DFT results

Cr1 Mo1 N2 (space group Pmm2) was studied in DFT-LDA (remark: doubtful: it includes the strain energy of another functional's geometry), where its formation energy equals -1.02 eV/atom.